thermal ALD of Rh on Rh(111) from [RhCl(CO)2]2, then HI, then H2, doses: 10 Pa for 2 s then 100 Pa for 10 s then 100 Pa for 10 s, with 5 s purges | a mean-field microkinetic model on r2SCAN+rVV10//rev-vdW-DF2 (worse than guessing on published processes) (remark: this model missed its lab check; the model has no sink for the precursor's carbon, so any that stays limits growth; the slab's lower magnetic state isn't used; unlimited, CVD-like growth from an endless supply of gas) | net growth per cycle (GPC) of Rh at 400 °C: 23 atoms/nm²